r2SCAN+rVV10 predicts that Ti(C5Me5)(OMe)3 adsorbed on bare C54-TiSi2(001) (not dissociated, surface concentration 0.64E14 cm-2) (remark: partly dissociated, with a bond stretched by over 18%; the thin slab distorts; the surface is metastable, as it has a lower form) has a shortest adsorbate–surface Ti–Si distance of 2.70 angstrom, a shortest adsorbate–surface C–Ti distance of 2.68 angstrom, a shortest adsorbate–surface O–Ti distance of 1.95 angstrom, a largest Δr(Ti–O) upon adsorption of 0.327 angstrom, a largest Δr(Ti–C) upon adsorption of 0.132 angstrom and a largest Δr(C–O) upon adsorption of 0.029 angstrom.